Computed values

rev-vdW-DF2//r2SCAN+rVV10 run on monoclinic ZrO2(-111), hydroxylated (4.5 bridging OH per nm²), reaction [C6H6N]* + MoCl5 → Cl* + [C6H6N]MoCl4 at a full inhibitor layer of aniline (bound by aniline + OH* → C6H6N* + H2O; 2.3 per nm²), less one molecule per cell,, 1.33 nm² cell (remark: not checked against measurements; other bonds change too) finished: net reaction energy with reactants and products at infinite separation = -0.49 eV
r2SCAN ΔSCF on r2SCAN+rVV10 geometries run on bare NiSi(010), in the setting Pnma, whose b is the shortest axis, C atom (bonded to H and 2 C, and to Ni of the surface) of intact adsorbed acetylacetone (enol), coverage 0.89 per nm² (remark: not checked against measurements; the thin slab distorts; the surface is metastable, as it has a lower form) finished: core-level C 1s binding-energy shift (relative to C bonded to H and 2 C in gaseous Hacac, after adding the adsorbate-free surface's work function) = -0.72 eV, initial-state part of the C 1s shift (relative to C bonded to H and 2 C in gaseous Hacac, after adding the adsorbate-free surface's work function) = 1.95 eV, final-state (screening) part of the C 1s shift (relative to C bonded to H and 2 C in gaseous Hacac, after adding the adsorbate-free surface's work function) = -2.67 eV
rev-vdW-DF2 run on surface dissociation step N2(ad) → 2 N(ad) on ruthenium(0001) (remark: not checked against measurements) finished: reaction energy relative to isolated adsorbed species, without coadsorbate interactions = -1.69 eV
DFT (r2SCAN) run on tetragonal TiTaN2 in I41/amd, tetragonal, nitrogen-vacancy-assisted migration of nitrogen-site cobalt, an ordered alloy finished: q_Bader(Co) at the transition state = -1.17 e, Co magnetic moment at the saddle point = 0.0 μ_B, saddle-point relaxation volume = 12.2 Å3, shortest Co-N interatomic distance at the saddle point = 1.83 Å, shortest Co-Ti interatomic distance at the saddle point = 2.19 Å, shortest Co-Ta interatomic distance at the saddle point = 2.26 Å
RPBE//r2SCAN+rVV10 run on otherwise hydrogen-covered silicon (110) surface, reaction GeH3* → GeH* + H2(g) (elimination from an adsorbed fragment; the group's H leaves with one of its own H atoms) at two bonded surface atoms (Si-GeH3 and Si-H), 1.25 nm² cell (remark: not checked against measurements; a higher saddle may lie on the way; the saddle covers only part of the step; the surface rearranged as it relaxed) finished: activation barrier = 1.60 eV, backward barrier from the adsorbed products = 0.54 eV
r2SCAN+rVV10 run on HfO2 (polar orthorhombic, Pca2_1) co-doped with Gd on 6.25% and Ce on 3.12% of cation sites, with charge-compensating vacancies on 1.56% of the O sublattice, stress-free, one quasi-random Hf29Gd2CeO63 cell (remark: not checked against measurements) finished: a-axis lattice constant = 5.257 Å, cell parameter b = 5.051 Å, unit-cell parameter c = 5.090 Å
LAK on r2SCAN geometries run on amorphous form of InGaZnO4, O atom (bonded to 3 Ga; 2.70 Å from the defect) at interstitial H (charge -1; as a hydroxyl; nearest metals Zn at 2.2 Å, Ga at 2.2 Å, Ga at 2.6 Å, Zn at 2.8 Å and In at 3.1 Å) (remark: such values missed their lab check; a learned potential made the glass; metals trap two of the electrons, and in HSE06 such forms are almost never as stable as charge +1; includes a lasting rearrangement of the glass) finished: NQCC C_Q for ¹⁷O = 5.11 MHz
transition-state theory on rev-vdW-DF2//r2SCAN+rVV10 run on non-crystalline Si3N4 with 4.3 surface NH2 and 4.3 surface NH per square nanometer, dicarbonyl(methylcyclopentadienyl)(nitrosyl)molybdenum adsorbed on a full inhibitor layer of acetic acid (bound by AcOH + NH2* → C2H3O2* + NH3; 4.3 per nm²), less one molecule per cell,, 1.16 nm² cell, gas at 10 Pa (remark: not checked against measurements; one patch of a glass that a learned potential made; the slab has a lower form; with estimated vibrations) finished: log10 of the equilibrium fractional coverage by the intact molecule at 250 °C, ignoring reactions = -7.9
PBEsol (partly with r2SCAN force constants) + T-matrix and Boltzmann transport run on 3C-SiC in F-43m, cubic, Li_Si defect, neutral, 3 unpaired electrons, 1e20 defects/cm³ (remark: the same calculation in r2SCAN missed its lab check; leaves out scattering by the defect's spin or reorientation; the change in the bonds probably reaches beyond the atoms calculated; from a small supercell, whose images affect the defect strongly) finished: average phonon-defect relaxation rate 1/τ at 2 THz, force-constant change only = 0.54 ns⁻¹, average phonon-defect relaxation rate 1/τ at 3 THz, force-constant change only = 3.5 ns⁻¹, average phonon-defect relaxation rate 1/τ at 4 THz, force-constant change only = 34 ns⁻¹, average phonon-defect relaxation rate 1/τ at 6 THz, force-constant change only = 81 ns⁻¹, average phonon-defect relaxation rate 1/τ at 8 THz, force-constant change only = 140 ns⁻¹, average phonon-defect relaxation rate 1/τ at 12 THz, force-constant change only = 150 ns⁻¹
RPBE//rev-vdW-DF2 run on an adlayer of CO on Mo(111), 1.2 nm² cell finished: average adsorption energy per adsorbate at a coverage of 0.8 nm⁻² (negative if bound) = -1.43 eV, average adsorption energy per adsorbate at a coverage of 3.3 nm⁻² (negative if bound) = -1.56 eV, average adsorption energy per adsorbate at a coverage of 5.8 nm⁻² (negative if bound) = -1.58 eV, average adsorption energy per adsorbate at a coverage of 7.5 nm⁻² (negative if bound) = -1.50 eV, average adsorption energy per adsorbate at a coverage of 9.2 nm⁻² (negative if bound) = -1.38 eV, average adsorption energy per adsorbate at a coverage of 11.6 nm⁻² (negative if bound) = -1.15 eV
r2SCAN+rVV10 run on 180° domain wall on (010) in polar orthorhombic (Pca21) Hf0.375Zr0.625O2, with the tetragonal pattern reversed and the polar layers in register, which is locally Pbca, one random arrangement of 168 sites finished: a-axis lattice parameter (single domain) = 5.255 Å, lattice constant b (of a single domain) = 5.045 Å, c (single domain) = 5.068 Å
DD-RSH-CAM run on anatase TiO2, Fe_Ti defect (remark: less sure for a partly filled d or f shell; a charge may not be stable; this method missed its lab check) finished: (+/2+) charge transition level above the VBM = 1.18 eV, (+/2+) charge transition level below the CBM = 3.48 eV, (0/+) charge transition level above the VBM = 1.42 eV, donor ionization energy (0/+) = 3.24 eV, acceptor ionization energy (-/0) = 1.54 eV, (-/0) charge transition level below the CBM = 3.12 eV
DFT (r2SCAN) run on Zn-Zr co-doped wurtzite GaN with 4.17% Zn and 4.17% Zr on the cation sites, stress-free, one quasi-random Ga44Zn2Zr2N48 cell, single domain (remark: the same calculation in r2SCAN+rVV10 missed its lab check) finished: piezoelectric charge coefficient (d33) = 3.2 pm/V, piezoelectric charge coefficient (d31) = -1.6 pm/V, piezoelectric charge coefficient (d15) = -3.1 pm/V, effective piezoelectric coefficient d33,f of a clamped film along c = 2.31 pm/V
ωB97M-V//r2SCAN+rVV10 run on amorphous Al2O3 with a surface F density of 7.2 nm⁻², reaction F* + aniline → NHPh* + HF, 1.11 nm² cell (remark: r2SCAN+rVV10 missed its lab check on barriers; one patch of a glass that a learned potential made; the slab has a lower form) finished: apparent activation energy relative to the separated reactants = 0.23 eV
a collision-limit estimate on PBE0-D3(BJ) run on gas-phase reaction GeMe3(OPh) → GeMe3 + OPh (remark: not checked against measurements) finished: upper-limit estimate of log10(k∞ / s⁻¹) at T = 200 °C = -15.4, upper-limit estimate of log10(k∞ / s⁻¹) at T = 300 °C = -9.3, upper-limit estimate of log10(k∞ / s⁻¹) at T = 400 °C = -5.0
r2SCAN+rVV10 run on organosilicate glass (SiCOH) with CH2 as a quarter of its bridges (modelled as Si32C16O48H32), reaction Si-C + HF → Si-F + H-C of one molecule with one Si-C bond, mean over 3 typical bonds (remark: barely checked against measurements; the glass is a bond-switching model; probably about 0.2 eV too low, to judge by coupled cluster on molecules) finished: transition-state energy relative to the gas-phase molecule and pristine glass = 1.50 eV, ΔE‡ relative to the molecule's lowest minimum beside the bond = 2.04 eV
CCSD(T)//ωB97X-D3(BJ) run on the gas-phase dissociative electron attachment e⁻ + Ti(O)H → TiO + H⁻ (remark: not checked against measurements; some of this molecule's thresholds have a large triples correction) finished: thermochemical onset at 0 K = 1.82 eV
r2SCAN+rVV10 run on bare W(110) slab, full inhibitor layer of pentanenitrile (bound by BuCN → C5H8N* + ½ H2), 1.48 nm² cell, 2.7 molecules per nm² finished: average length of the C–W bonds anchoring the molecules to the surface = 2.33 Å, average length of the N–W bonds anchoring the molecules to the surface = 2.12 Å, Bader charge of the largest adsorbed moiety of a molecule, averaged over the molecules = -1.95 e, Δμ per cell vs. the uninhibited surface (positive for positive end outward) = 1.28 e Å
scalar-relativistic r2SCAN run on free pair of neutral chlorine and cobalt atoms, lowest electronic state found, spin-unrestricted finished: expectation value of the total spin-squared operator S² at r = 1.1 Å = 2.01, expectation value of the total spin-squared operator S² at r = 1.2 Å = 2.01, expectation value of the total spin-squared operator S² at r = 1.3 Å = 2.01, expectation value of the total spin-squared operator S² at r = 1.4 Å = 2.01, expectation value of the total spin-squared operator S² at r = 1.5 Å = 2.01, expectation value of the total spin-squared operator S² at r = 1.6 Å = 2.01
harmonic free energies on optB88-vdW//rev-vdW-DF2 run on NH3/HfN(100), Hf/N-terminated surface, 1.03 nm² cell (remark: not checked against measurements; rough, and ignores reactions) finished: θeq(200 °C, 10 Pa NH3) = 4.9 per nm², θeq(300 °C, 10 Pa NH3) = 0.0 per nm², θeq(400 °C, 10 Pa NH3) = 0.0 per nm²
PBEsol + defect scattering theory run on cubic Al3Lu in Pm-3m, cubic, Al_Lu defect (remark: not checked against measurements) finished: residual resistivity increase per at.% of defects, dilute limit = 10.7 μΩ cm per at.%
LAK run on vacant O site in a stack of (010)-oriented monoclinic HfO2 between TiN(001) contacts with 7.5×10¹⁴ more O atoms per cm², 9.2 Å from the electrode's outer plane at interface 2, in the monoclinic HfO2, at a site bonded to 3 Hf, 9.4×10¹³ per cm² (remark: one site in one model; another charge is nearly as low) finished: charge state q(EF = EF,electrode) = 1 e, number of electrons transferred from the defect to the electrode (Bader) = 0.36
ωB97M-V//r2SCAN+rVV10 with a CCSD(T) cluster correction run on α-cristobalite SiO2(101) with 4.9 F per nm², ligand transfer F* + Si(CH3)4 → CH3* + SiF(CH3)3, which hands CH3 to a top Si atom (originally bonded to 3 O and 1 F), 1.63 nm² cell (remark: not checked against measurements) finished: adsorption energy E_ads prior to reaction, with negative values for exothermic adsorption = -0.36 eV, reaction energy ΔE = E(separated products) − E(separated reactants) = -0.23 eV, ΔE_rxn (separated reactants → adsorbed products, before desorption) = -0.60 eV, product desorption energy = 0.37 eV
DFT (r2SCAN) run on Al at Hf's lattice site in an m-HfO2(010) stack between Mo(110) electrodes, 2.9 Å from the electrode's outer plane at interface 1, at a site bonded to 1 Mo + 5 O, 9.4×10¹³ per cm² (remark: one site in one model; includes another atom's leaving its site; only its sign was checked against measurements) finished: electron barrier shift (positive for an increase in effective work function) = -0.03 eV
ωB97M(2) with measured sublimation enthalpies and rev-vdW-DF2's formation energy of the solid run on reaction Ni(tmeda)Cl2(g) + 3/2 Si2H6(g) → NiSi2(s) + tmeda(g) + SiCl2(g) + 9/2 H2(g), tmeda: tetramethylethylenediamine (remark: the same calculation in ωB97M-V missed its lab check) finished: heat of reaction at 298 K (ΔH) = -0.30 eV
ωB97M-V/SMD//B3LYP-D4 with no outer waters run on aqueous [Ce(C3H2O4)(H2O)8]⁺ ion, tricapped trigonal prismatic, doublet, ligand bound by 1 carboxyl O; ligand, in any protonation state: malonate finished: HOMO level = -8.966 eV, LUMO energy (may be a diffuse state) = 0.309 eV, continuum solvation energy = -587.3 kJ mol⁻¹, dipole moment about the center of mass = 32.81 D
B3LYP-D4/C-PCM run on aqueous cleavage of the Si-N bond of Si(NH2)3-NHSiH3 (a cluster model of silicon nitride) by water (helped by acetic acid), 3 further explicit waters, etchant at 1 mol/L, associative path (remark: this method missed its lab check; ωB97M-V's Si-N barriers are far below those from measured etch rates) finished: free energy rise between the two structures that determine the ωB97M-V barrier (25 °C) = 24.0 kJ mol⁻¹
RPBE run on fcc Cu(111) / ~15 Å melt-quenched TiN / fcc Cu(111) junction, the lowest in energy of 3 small samples, listed from the bottom up, close-packed rows parallel, the two leads twinned (remark: the same calculation in r2SCAN missed its lab check; a learned potential made the glass; the film is partly ordered) finished: minimum rigid work of separation over all cuts = 1.78 J/m^2, relaxed work of separation at the weakest rigid cut = 1.28 J/m^2, rigid W_sep of the interface between lower Cu and TiN = 1.78 J/m^2, W_sep (rigid), TiN to upper Cu = 1.91 J/m^2
ωB97M-V//ωB97X-D3(BJ) run on gas-phase fragmentation [AsOI2]⁺ (rearranged structure) → [AsI2]⁺ + O (remark: not checked against measurements) finished: energy change on dissociation at 0 K = 3.31 eV
PBEsol on HSE06 geometries run on HfSiO4 in I41/amd, vacancy of O next to a vacancy of Si, charge -3, spin 1/2, about Cs symmetry, nucleus: Si with 4 O at 1.63 Å, 2.93 Å from the atom with the most spin (remark: the isotropic part lacks core polarization) finished: A_iso(²⁹Si) = -54.2 MHz, axial component b of the ²⁹Si hyperfine tensor (A∥ = a + 2b) = -0.72 MHz
PBEsol + harmonic transition-state theory on rescaled r2SCAN geometries and vibrations run on cubic Pt in Fm-3m, cubic, B_i diffusion (remark: the same calculation in r2SCAN missed its lab check on diffusivities; run without spin, though r2SCAN would give the crystal moments) finished: common logarithm of the diffusion constant in m² s⁻¹ at 100 °C = -24.2, common logarithm of the diffusion constant in m² s⁻¹ at 400 °C = -16.2, common logarithm of the diffusion constant in m² s⁻¹ at 800 °C = -12.4, diffusion activation energy Q (from the slope of the Arrhenius plot at 400 °C) = 1.34 eV, base-10 logarithm of the Arrhenius prefactor for diffusion in m²/s at 400 °C = -6.1
r2SCAN ΔSCF run on Ti3AlC(001)/monoclinic HfO2(001)/Ti3AlC(001), Hf atom (bonded to 5 O at 2.03 to 2.35 Å and 1 Al at 3.03 Å; bonded to the added O; 2.6 Å into the monoclinic HfO2(001) from the electrode's outer plane) at interstitial O (2.1 Å into the monoclinic HfO2(001) from the electrode's outer plane) in a stack (remark: atoms' shifts narrowly missed their lab check; one small model of the interface; includes a wider rearrangement of the stack; the stack's own moments are left out; a final state screened by an electron from the metal, up to 1 eV under the poorly screened one; the oxide's binding energies are probably too high) finished: ΔBE (Hf 4f, Fermi-referenced solid minus vacuum-referenced HfF4 gas) = -8.91 eV